Simulation summary

## reaction Ir(CH2CHCHCH2)(Cp)* → Ir(Cp)* + CH2CHCHCH2* on Ir(111) precovered with 1.9 (Cp) per nm², 1.61 nm² cell
harmonic transition-state theory on optB88-vdW//rev-vdW-DF2 results
remark: the same calculation in rev-vdW-DF2 missed its lab check on clean surfaces' barriers; the layer has a lower arrangement that the search missed; DFT didn't follow the whole path; may be too fast, as any rise to the separated fragments isn't counted
log10(kf/s⁻¹) at 200 °C: 0.9
log10(kf/s⁻¹) at 300 °C: 3.2
log10(kf/s⁻¹) at 400 °C: 4.8
common logarithm of the reaction probability per surface collision from the gas phase at 300 °C, layer blocking not included: -5.2

## (CH₃)₃CNH₂* → CH₃C(CH₂)(CH₃)NH₂* + H* on Ru(0001) precovered with 4.9 C₂H₅/nm², 1.02 nm² cell
harmonic transition-state theory on optB88-vdW//rev-vdW-DF2 results
remark: the same calculation in rev-vdW-DF2 missed its lab check on clean surfaces' barriers; the layer rearranges into a higher form than its reference, and a lower one may exist; the layer has a lower arrangement that the search missed; the search may have missed a lower arrangement of the layer; may be too fast, as any rise to the separated fragments isn't counted
log10(kf/s⁻¹) at 200 °C: 4.8
log10(kf/s⁻¹) at 300 °C: 6.1
log10(kf/s⁻¹) at 400 °C: 7.0

## the reaction CH2CHC* → CHCHC* + H* on Al-terminated Ni2Al3(10-11)
harmonic transition-state theory on rev-vdW-DF2 results
remark: this method missed its lab check on barriers
log10(kf/s⁻¹) at 200 °C: 3.5
log10(kf/s⁻¹) at 300 °C: 5.2
log10(kf/s⁻¹) at 400 °C: 6.4
log10 of the site-normalized backward rate constant in s⁻¹ at unit coverages, 300 °C: 4.3

## the reaction CH2CHCC* → CHCHCC* + H* on Al/Ru-terminated RuAl(110)
harmonic transition-state theory on r2SCAN+rVV10//rev-vdW-DF2 results
remark: the same calculation in rev-vdW-DF2 missed its lab check on barriers; the slab's lower magnetic state isn't used
log10(kf/s⁻¹) at 200 °C: 11.8
log10(kf/s⁻¹) at 300 °C: 12.1
log10(kf/s⁻¹) at 400 °C: 12.3
log10 of the site-normalized backward rate constant in s⁻¹ at unit coverages, 300 °C: 7.7